First-principles data

At the HSE06-D3(BJ)//r²SCAN+rVV10 level, the reaction Si3H8(g) → Si2H5* + SiH3* (dissociative adsorption; the two halves go to facing atoms of two dimer rows) at whichever two nearby dimer atoms give the lowest path (bare Ge and bare Ge) on 2×1-reconstructed clean Ge(001) (cell cross-section 2.56 nm² parallel to the surface) (remark: r2SCAN+rVV10 missed its lab check on barriers) shows an activation barrier (from the adsorbed state) of 0.63 eV, a transition-state energy (relative to the separated reactants) of -0.30 eV, a reverse barrier of 1.52 eV and an overall barrier (largest rise from any state to a later one) of 0.63 eV.
According to PBE0-D3(BJ), gaseous Mo(iPr)F5 has a Mo-C distance (centre to ligand) of 2.154 Å, a shortest Mo-F distance (centre to ligand) of 1.837 Å, a longest Mo-F distance (centre to ligand) of 1.853 Å, an intrinsic atomic orbital charge on the central Mo of 2.14 e and a Bader charge on the central Mo of 2.89 e.
According to ωB97M-V/C-PCM//B3LYP-D4, the splitting of [BF₃-OH]⁻ at its B-O bond by HF with water as the solvent (3 additional explicit water molecules, 1 M etchant, direct pathway without adduct formation) (remark: this method missed its lab check; the change with temperature is unreliable) has a log10 of the Eyring rate per bond in s⁻¹ (80 °C, 1 mol/L of etchant) of -4.8.
At the CCSD(T)//ωB97X-D3(BJ) level, the gas-phase dissociative electron attachment e⁻ + RuMeF3 → RuF3⁻ + CH3 (remark: not checked against measurements; a ground state's spin is unsure) shows a thermochemical threshold energy at 0 K of -1.02 eV.
At the r²SCAN on HSE06 geometries level, Mn(Si) in 4H-silicon carbide (4H polytype, charge -1, spin 2, on the quasi-cubic site of Si, about Cs symmetry, nucleus: Mn with 4 C at 2.01 to 2.04 Å, part of the defect and with the most spin) shows a net spin on the atom (in its Voronoi cell) of 3.639 electrons.
According to ωB97M-V//ωB97X-D3(BJ), the gas-phase dissociative ionization e⁻ + GeMe2(tBu) → GeMe(tBu)⁺ + CH3 + 2 e⁻ (remark: not checked against measurements) has a thermochemical threshold energy at 0 K of 9.49 eV.
According to HSE06 at r²SCAN's lattice, Li on Zn's site next to interstitial H in wurtzite ZnO [P63mc] (charge 0, C3v symmetry, local vibrational mode: the 3rd highest of 5, shared by the defect's Li and H, 2-fold degenerate) (remark: its lab check passed, but had no case like this; may lie within the host's longitudinal optical band) has a harmonic wavenumber of 603 cm-1.
At the HSE06 level, a Si vacancy close to the SiO₂/4H-SiC interface, SiO₂ covering both polar faces of the 4H-SiC (0.7 Å into the 4H-SiC from interface 1, the Si face, (0001), of 4H-SiC against SiO2, at a site bonded to 3 C + 1 O) (remark: one site in one model; this method missed its lab check) shows an isotropic C-13 hyperfine coupling of the atom with the most spin (charge state -3) of 139.1 MHz.
At the PBEsol ΔSCF on r²SCAN geometries level, Si on Zr's site next to interstitial H in monoclinic ZrO2 [P21/c] (charge -1, atom: Si with 1 H at 1.40 Å and 3 O at 1.63 to 1.66 Å, part of the defect) (remark: such values missed their lab check; the frozen core may make Si's shifts 10 to 20% too large) shows a core-level Si 2p binding-energy shift (relative to Si on Zr's site at charge 0) of -1.47 eV.
At the r²SCAN+rVV10 on rescaled rev-vdW-DF2 geometries level, the Sb_Ta defect 1.3 Å beneath the Al-terminated (110) surface of Al₃Ta (off-site relaxation of Sb) (remark: the same calculation in rev-vdW-DF2 missed its lab check on pure metals) shows a substitution energy (Sb taken from gaseous SbH3 minus 3/2 H2, Ta returned to solid Ta) of 0.76 eV and a segregation energy (from the like site 4.0 Å deep, negative if this site is favored) of -1.33 eV.
According to LAK ΔSCF on r²SCAN geometries, an O atom (of a hydroxyl; neighbours Ga at 1.98 Å (which has 4 O), In at 2.32 Å (5 O); H at 0.962 Å; 0.96 Å from the defect) at interstitial H (charge -1; as a hydroxyl; nearest metals Ga at 2.6 Å, In at 2.9 Å, In at 3.0 Å, Ga at 3.8 Å and Zn at 3.8 Å) in amorphous InGaZnO4 of low density (4.75 g/cm³) (remark: a learned potential made the glass; metals trap two of the electrons, and in HSE06 such forms are almost never as stable as charge +1; without the cell's charged background, about 0.2 eV higher per unit of positive charge) has a core-level O 1s binding-energy shift (relative to its element's mean in the defect-free film) of 0.57 eV.
At the r²SCAN+rVV10 level, the ligand transfer F* + SiHCl(CH3)2 → Cl* + SiHF(CH3)2, which hands Cl to a top Al atom (originally bonded to 4 F and 2 O) on amorphous AlOF (1.39 nm² cell) (remark: one site of one small amorphous model; the starting site has a lower form) shows a zero-point correction to the activation barrier (from the adsorbed state) of -0.02 eV, a zero-point correction to the transition-state energy (relative to the separated reactants) of 0.01 eV, a zero-point correction to the adsorption energy before reaction of 0.04 eV and a zero-point correction to the reaction energy (from the separated reactants to the separated products) of -0.01 eV.
According to transition-state theory on optB88-vdW//r²SCAN+rVV10, GaCl3 adsorbed on a full inhibitor layer of (dimethylamino)trimethylsilane (bound by SiMe3(NMe2) + H* → SiC3H9* + C2H7N; 2.7 per nm²) on amorphous Al2O3 with 7.2 OH per nm² (1.11 nm² cell) (remark: not checked against measurements; one patch of a glass that a learned potential made; the slab has a lower form; with estimated vibrations) has a Arrhenius activation energy of molecular desorption (250 °C) of 1.30 eV, a log10 of the rate constant of molecular desorption in s⁻¹ (150 °C) of 2.6, a log10 of the rate constant of molecular desorption in s⁻¹ (250 °C) of 5.6 and a log10 of the rate constant of molecular desorption in s⁻¹ (350 °C) of 7.5.
According to r²SCAN+rVV10, the antipolar Pbca phase of HfO₂ with 6.25% of the cations replaced by Si, layer by layer, in adjacent cation planes normal to the b axis of the ferroelectric phase (Hf₃₀Si₂O₆₄ cell at its equilibrium lattice parameters) (remark: not checked against measurements) has an energy relative to the polar Pca21 phase of 12.0 meV per formula unit.
At the LDA level, polar orthorhombic (Pca21) ZrO2 with N on 3.12% of the anion sites and compensating vacancies on 1.56% of the O sites ((111) film at 0% biaxial strain, Zr32O61N2 cell, single domain, axis 1 the long one and 3 along the polarization as counted from fluorite) (remark: not checked against measurements) shows an elastic constant C11 of 397 GPa, an elastic constant C22 of 393 GPa, an elastic constant C33 of 388 GPa, an elastic constant C23 of 139 GPa, an elastic constant C13 of 132 GPa and an elastic constant C12 of 165 GPa.
According to r²SCAN+rVV10, W-site Ti paired with a neighbouring Se vacancy in free-standing ML 2H-WSe₂ (remark: such values missed their lab check) has a transition level above valence band (+1/0) of -0.24 eV, a transition level below conduction band (+1/0) of 1.94 eV, a transition level relative to the vacuum level (+1/0) of -5.58 eV, a transition level above valence band (0/-1) of 0.62 eV, a transition level below conduction band (0/-1) of 1.08 eV and a transition level relative to the vacuum level (0/-1) of -4.73 eV.